Ni1 O10 S2 V2 (P-1, #2); r2SCAN+U; bulk modulus: 78 GPa